Computed values

Within rev-vdW-DF2, the Ru(10-10) slab with a single Br-for-Ru substitution at 3.0 Å depth is found to have a height of Br above the clean surface's top atoms of -3.26 Å, a displacement of Br from the lattice site of 0.26 Å, a distance from Br to the nearest Ru of 2.57 Å, a Bader charge of Br of -0.19 e and a largest displacement of a host atom of 0.13 Å.